Simulation summary

Formula & Space group & Functional & Volume [Å³ per atom] \\
\hline
WRh2Cu & I4/mmm & r2SCAN & 14 \\